Simulation summary

low-density a-InGaZnO₄ (ρ = 5.24 g/cm³), O atom (neighbours Ga at 1.91 Å (which has 4 O), In at 2.14 Å (5 O), In at 2.25 Å (6 O), In at 2.38 Å (5 O); 2.7 Å from the defect) at an O vacancy holding one H (charge +1; as H on metal; the missing O was bonded to 2 In and 1 Ga; nearest metals Ga at 1.8 Å, In at 2.3 Å, In at 2.4 Å, Ga at 3.3 Å and In at 3.4 Å) by HSE06 on r2SCAN geometries (remark: such values missed their lab check; a learned potential made the glass) → ¹⁷O quadrupolar coupling constant C_Q 3.67 MHz, EFG tensor asymmetry 0.65